compound & system & functional & remark & initial-state ΔBE(O 1s) vs. the O mean in the defect-free film [eV] & initial-state contribution to the O 1s binding energy shift, referenced to the same atom with no defect present [eV] \\
\hline
a-Ga-Zn-O (cation ratio Ga:Zn = 1:5) & O atom (bonded to 1 Ga and 3 Zn; 3.64 Å from the defect) at interstitial H (charge -1; as H on metal; nearest metals Zn at 1.7 Å, Zn at 2.0 Å, Zn at 2.2 Å, Zn at 3.0 Å and Ga at 3.2 Å) & r2SCAN & not checked against measurements; a learned potential made the glass; usually not the lowest form at this charge; without the cell's charged background, about 0.2 eV higher per unit of positive charge; with the core hole its sign may differ & 0.22 & -0.14 \\
amorphous InGaZnO$_4$ with a low mass density of 5.24 g cm⁻³ & O atom (bonded to 3 In and 1 Ga; to 3 In without the defect; 3.69 Å from the defect) at interstitial H (charge -1; as a hydroxyl; nearest metals In at 2.6 Å, Zn at 2.6 Å, Ga at 3.0 Å, Ga at 3.0 Å and Ga at 3.1 Å) & r2SCAN & not checked against measurements; a learned potential made the glass; metals trap two of the electrons, and in HSE06 such forms are almost never as stable as charge +1; without the cell's charged background, about 0.2 eV higher per unit of positive charge; with the core hole its sign may differ & -0.20 & 0.12 \\
a-InGaZnO (In:Ga:Zn = 1:1:4) & O atom (bonded to 1 Ga and 3 Zn; 3.27 Å from the defect) at an O vacancy (charge 0; the missing O was bonded to 4 Zn; nearest metals Zn at 1.7 Å, Zn at 1.8 Å, Zn at 2.0 Å, Zn at 2.1 Å and Zn at 2.8 Å) & r2SCAN & not checked against measurements; a learned potential made the glass; with the core hole its sign may differ & 0.00 & 0.12 \\
Ga$_2$O$_3$ in the amorphous phase & O atom (bonded to 3 Ga; 3.53 Å from the defect) at interstitial H (charge -1; as H on metal; nearest metals Ga at 1.6 Å, Ga at 2.0 Å, Ga at 2.7 Å, Ga at 2.8 Å and Ga at 3.2 Å) & r2SCAN & not checked against measurements; a learned potential made the glass; usually not the lowest form at this charge; without the cell's charged background, about 0.2 eV higher per unit of positive charge; with the core hole its sign may differ & -0.35 & -0.20 \\
a-InGaZnO (In:Ga:Zn = 2:1:1) & O atom (bonded to 2 In and 1 Ga; to 2 In, 1 Ga and 1 Zn without the defect; 2.70 Å from the defect) at an O vacancy holding two H (charge 0; as two H on metals; the missing O was bonded to 2 Ga and 1 Zn; nearest metals Ga at 1.9 Å, Zn at 1.9 Å, Ga at 2.2 Å, Ga at 2.8 Å and In at 3.6 Å) & r2SCAN & not checked against measurements; a learned potential made the glass; includes a lasting rearrangement of the glass; with the core hole its sign may differ & 0.11 & -0.15 \\
amorphous In-Ga-Zn oxide (In:Ga:Zn = 4:1:1) & O atom (bonded to 4 In; 3.44 Å from the defect) at an O vacancy holding two H (charge 0; as two H on metals; the missing O was bonded to 3 In and 1 Ga; nearest metals In at 2.2 Å, In at 2.2 Å, In at 2.2 Å, Ga at 2.3 Å and In at 3.1 Å) & r2SCAN & not checked against measurements; a learned potential made the glass; with the core hole its sign may differ & -0.32 & -0.05 \\
a-InGaZnO (In:Ga:Zn = 1:3:2) & O atom (bonded to 1 Ga and 2 Zn; 3.04 Å from the defect) at an O vacancy holding one H (charge -1; as H on metal; the missing O was bonded to 2 Ga and 1 Zn; nearest metals Zn at 1.2 Å, Ga at 1.8 Å, Ga at 2.2 Å, Zn at 3.1 Å and Zn at 3.6 Å) & r2SCAN & not checked against measurements; a learned potential made the glass; metals trap two of the electrons, and in HSE06 such forms are almost never as stable as charge +1; includes a lasting rearrangement of the glass; without the cell's charged background, about 0.2 eV higher per unit of positive charge; with the core hole its sign may differ & -0.70 & 0.01 \\
a-In-Zn-O (cation ratio In:Zn = 1:3) & O atom (bonded to 2 In and 2 Zn; 3.41 Å from the defect) at an O vacancy (charge 0; the missing O was bonded to 1 In and 3 Zn; nearest metals Zn at 1.7 Å, Zn at 1.9 Å, In at 2.2 Å, Zn at 2.4 Å and Zn at 3.1 Å) & r2SCAN & not checked against measurements; a learned potential made the glass; it may ionize in a larger cell; with the core hole its sign may differ & -0.17 & -0.15 \\
a-InGaZnO (In:Ga:Zn = 5:1:6) & O atom (bonded to 4 In and 1 Ga; to 3 In and 1 Ga without the defect; 3.37 Å from the defect) at interstitial H (charge -1; as H on metal; nearest metals Zn at 1.6 Å, In at 2.0 Å, Zn at 3.0 Å, Ga at 3.1 Å and Zn at 3.2 Å) & r2SCAN & not checked against measurements; a learned potential made the glass; usually not the lowest form at this charge; without the cell's charged background, about 0.2 eV higher per unit of positive charge; with the core hole its sign may differ & -0.40 & -0.48 \\
amorphous In-Zn oxide (In:Zn = 1:2) & O atom (bonded to 1 In and 3 Zn; 2.84 Å from the defect) at an O vacancy (charge 0; the missing O was bonded to 1 In and 3 Zn; nearest metals In at 1.9 Å, Zn at 2.0 Å, Zn at 2.5 Å, Zn at 2.6 Å and Zn at 3.3 Å) & r2SCAN & not checked against measurements; a learned potential made the glass; the structure isn't a minimum in HSE06; includes a lasting rearrangement of the glass; with the core hole its sign may differ & 0.41 & 0.06 \\
a-In-Zn-O (cation ratio In:Zn = 1:1) & O atom (bonded to 3 In and 1 Zn; 3.49 Å from the defect) at an O vacancy holding one H (charge -1; as H on metal; the missing O was bonded to 3 In and 1 Zn; nearest metals In at 1.7 Å, In at 2.3 Å, In at 2.5 Å, In at 2.5 Å and Zn at 3.5 Å) & r2SCAN & not checked against measurements; a learned potential made the glass; it may ionize in a larger cell; metals trap two of the electrons, and in HSE06 such forms are almost never as stable as charge +1; without the cell's charged background, about 0.2 eV higher per unit of positive charge; with the core hole its sign may differ & -0.11 & -0.18 \\
a-InGaZnO (In:Ga:Zn = 2:2:1) & O atom (bonded to 2 Ga and 2 Zn; to 2 Ga and 1 Zn without the defect; 2.36 Å from the defect) at interstitial H (charge +1; as a hydroxyl; nearest metals Zn at 2.4 Å, In at 2.4 Å, Zn at 2.6 Å, Ga at 2.7 Å and Zn at 2.9 Å) & r2SCAN & not checked against measurements; a learned potential made the glass; without the cell's charged background, about 0.2 eV higher per unit of positive charge; with the core hole its sign may differ & 0.58 & 0.40 \\
In$_2$O$_3$ in the amorphous phase & O atom (bonded to 3 In; 3.34 Å from the defect) at an O vacancy (charge +2; the missing O was bonded to 3 In; nearest metals In at 2.2 Å, In at 2.6 Å, In at 2.7 Å, In at 3.4 Å and In at 3.7 Å) & r2SCAN & not checked against measurements; a learned potential made the glass; includes a lasting rearrangement of the glass; without the cell's charged background, about 0.2 eV higher per unit of positive charge; with the core hole its sign may differ & 0.25 & 0.34 \\
amorphous In-Ga-Zn oxide (In:Ga:Zn = 2:1:2) & O atom (bonded to 1 In, 1 Ga and 2 Zn; 3.20 Å from the defect) at interstitial H (charge +1; as a hydroxyl; nearest metals Zn at 2.5 Å, Zn at 2.6 Å, In at 2.8 Å, Zn at 2.9 Å and Zn at 3.0 Å) & r2SCAN & not checked against measurements; a learned potential made the glass; without the cell's charged background, about 0.2 eV higher per unit of positive charge; with the core hole its sign may differ & 0.30 & 0.10 \\
a-InGaZnO (In:Ga:Zn = 1:4:1) & O atom (neighbours Ga at 1.89 Å (which has 4 O), Ga at 1.98 Å (4 O), Ga at 1.98 Å (4 O), In at 2.57 Å (5 O); 2.51 Å from the defect) at an O vacancy (charge +2; the missing O was bonded to 2 In and 1 Ga; nearest metals Ga at 2.2 Å, In at 2.5 Å, In at 2.6 Å, Ga at 3.1 Å and In at 3.4 Å) & r2SCAN & not checked against measurements; a learned potential made the glass; without the cell's charged background, about 0.2 eV higher per unit of positive charge; with the core hole its sign may differ & 1.39 & 0.86 \\
a-In-Ga-O (cation ratio In:Ga = 1:2) & O atom (bonded to 1 In and 2 Ga; 3.96 Å from the defect) at interstitial H (charge -1; as H on metal; nearest metals In at 1.9 Å, In at 1.9 Å, Ga at 2.7 Å, Ga at 2.8 Å and Ga at 3.3 Å) & r2SCAN & not checked against measurements; a learned potential made the glass; usually not the lowest form at this charge; without the cell's charged background, about 0.2 eV higher per unit of positive charge; with the core hole its sign may differ & 0.28 & 0.09 \\
amorphous Ga-Zn oxide (Ga:Zn = 1:1) & O atom (of a hydroxyl; neighbours Ga at 1.85 Å (which has 4 O), Zn at 2.03 Å (4 O), Zn at 2.47 Å (3 O); H at 0.977 Å; 0.98 Å from the defect) at interstitial H (charge -1; as a hydroxyl; nearest metals Ga at 2.5 Å, Ga at 2.5 Å, Zn at 2.5 Å, Zn at 2.6 Å and Zn at 2.8 Å) & r2SCAN & not checked against measurements; a learned potential made the glass; metals trap two of the electrons, and in HSE06 such forms are almost never as stable as charge +1; without the cell's charged background, about 0.2 eV higher per unit of positive charge; with the core hole its sign may differ & 0.31 & 0.13 \\
a-InGaZnO (In:Ga:Zn = 10:1:1) & O atom (bonded to 2 In and 1 Ga; 2.96 Å from the defect) at interstitial H (charge -1; as H on metal; nearest metals In at 1.8 Å, In at 1.8 Å, In at 3.2 Å, In at 3.3 Å and In at 3.5 Å) & r2SCAN & not checked against measurements; a learned potential made the glass; usually not the lowest form at this charge; includes a lasting rearrangement of the glass; without the cell's charged background, about 0.2 eV higher per unit of positive charge; with the core hole its sign may differ & 0.16 & -0.02 \\
a-InGaZnO (In:Ga:Zn = 3:1:2) & O atom (bonded to 1 In, 1 Ga and 1 Zn; 3.41 Å from the defect) at interstitial H (charge -1; as a hydroxyl; nearest metals In at 2.7 Å, In at 2.8 Å, In at 2.8 Å, Ga at 2.9 Å and Zn at 3.3 Å) & r2SCAN & not checked against measurements; a learned potential made the glass; it may ionize in a larger cell; metals trap two of the electrons, and in HSE06 such forms are almost never as stable as charge +1; without the cell's charged background, about 0.2 eV higher per unit of positive charge; with the core hole its sign may differ & -0.02 & 0.02 \\
a-In-Zn-O (cation ratio In:Zn = 5:1) & O atom (bonded to 4 In; 3.13 Å from the defect) at interstitial H (charge -1; as H on metal; nearest metals In at 2.0 Å, In at 2.0 Å, In at 2.7 Å, In at 3.1 Å and In at 3.2 Å) & r2SCAN & not checked against measurements; a learned potential made the glass; usually not the lowest form at this charge; includes a lasting rearrangement of the glass; without the cell's charged background, about 0.2 eV higher per unit of positive charge; with the core hole its sign may differ & 0.35 & -0.05 \\
a-InGaZnO (In:Ga:Zn = 4:2:3) & O atom (bonded to 1 In, 1 Ga and 2 Zn; 2.70 Å from the defect) at interstitial H (charge -1; as H on metal; nearest metals In at 1.8 Å, In at 2.1 Å, Zn at 2.5 Å, Ga at 2.5 Å and Zn at 3.2 Å) & r2SCAN & not checked against measurements; a learned potential made the glass; usually not the lowest form at this charge; without the cell's charged background, about 0.2 eV higher per unit of positive charge; with the core hole its sign may differ & 0.18 & -0.06 \\
a-InGaZnO (In:Ga:Zn = 1:3:6) & O atom (bonded to 2 Ga and 1 Zn; 2.66 Å from the defect) at an O vacancy (charge 0; the missing O was bonded to 2 Ga and 1 Zn; nearest metals Ga at 1.3 Å, Ga at 1.3 Å, Zn at 3.0 Å, Zn at 3.0 Å and Zn at 3.5 Å) & r2SCAN & not checked against measurements; a learned potential made the glass; includes a lasting rearrangement of the glass; with the core hole its sign may differ & -0.23 & -0.22 \\
a-InGaZnO (In:Ga:Zn = 5:1:3) & O atom (bonded to 1 Ga and 2 Zn; 3.32 Å from the defect) at interstitial H (charge -1; as a hydroxyl; nearest metals Zn at 2.3 Å, Zn at 2.6 Å, Zn at 2.6 Å, In at 2.7 Å and Ga at 3.0 Å) & r2SCAN & not checked against measurements; a learned potential made the glass; it may ionize in a larger cell; metals trap two of the electrons, and in HSE06 such forms are almost never as stable as charge +1; without the cell's charged background, about 0.2 eV higher per unit of positive charge; with the core hole its sign may differ & 0.60 & -0.09 \\